First-principles data

PBEsol gives the Ni_Co defect in In5CoHo in P4/mmm (sublattice concentration 1/4) a spin polarisation near the Fermi level of -60.52 %, a net spin moment of the cell of 13.74 μB and a largest spin moment on one atom of 3.527 μB.

HISS predicts that a (110) film of EuIn4 (about 9 Å thick, with Sn for the outermost In) has a spin polarisation near the Fermi level of 0.53 % and a largest spin moment on one atom of 7.026 μB.

PBEsol predicts that FeNi in P4/nmm (remark: doubtful) has a spin polarisation near the Fermi level of -24.48 %.

PBEsol gives the Cr_Sc defect in rock-salt ScS (sublattice concentration 1/16) a spin polarisation near the Fermi level of 5.43 %.

BEEF-vdW gives LaY2Fe9 in R-3m a spin polarisation near the Fermi level of -48.20 % and a largest spin moment on one atom of 2.428 μB.

PBEsol predicts that the (110) face of Al2CoTa in P4/mmm (d_slab = 6.0 Å) (remark: doubtful) has a spin polarisation near the Fermi level of -3.73 %.

PBEsol predicts that ThCr2Si2-type Co2LaP2 (remark: doubtful: the average over energy may be far from the value at the Fermi level itself, and can even change the other way) has a spin polarisation near the Fermi level of 16.15 %.

PBEsol predicts that the Pd_Ni defect in Ni3ZrS3 in R-3 (sublattice concentration 1/12) (remark: doubtful) has a spin polarisation near the Fermi level of -7.24 %.

r2SCAN predicts that the Mn_Fe defect in Fe3Te8 in R-3 (sublattice concentration 1/9) (remark: doubtful) has a spin polarisation near the Fermi level of 16.83 %.

LDA predicts that the Ga_Si defect in PdCoSi in P4/nmm (sublattice concentration 1/8) (remark: doubtful) has a spin polarisation near the Fermi level of -31.19 % and a net spin moment of the cell of 3.392 μB.

optB88-vdW predicts that the (010) face of Zn8Pt2Mn in Immm (d_slab = 10.5 Å) (remark: not the ground state; doubtful) has a spin polarisation near the Fermi level of -18.74 %.

BEEF-vdW predicts that the Ru_Cu defect in CuSrO2 in Cmcm (sublattice concentration 1/8) (remark: doubtful) has a spin polarisation near the Fermi level of -11.36 % and a net spin moment of the cell of 2.549 μB.

r2SCAN predicts that the Mn_Cr defect in alpha-Cr (sublattice concentration 1/32) (remark: doubtful) has a spin polarisation near the Fermi level of 20.43 %, a net spin moment of the cell of 0.609 μB and a largest spin moment on one atom of 3.336 μB.

r2SCAN gives Pd substituting for Si in Co2FeSi in Fm-3m (1 in 8) (remark: doubtful) a spin polarisation near the Fermi level of 13.86 %.

r2SCAN gives the Pb_P defect (site 1 of 4) in CrSi4P4 in P1 (sublattice concentration 1/16) (remark: doubtful: the average over energy may be far from the value at the Fermi level itself, and can even change the other way) a spin polarisation near the Fermi level of -83.87 %.

PBEsol predicts that the Zr_Er defect in Pt2Er Laves phase (sublattice concentration 1/8) (remark: not the ground state) has a spin polarisation near the Fermi level of -68.67 % and a largest spin moment on one atom of 2.525 μB.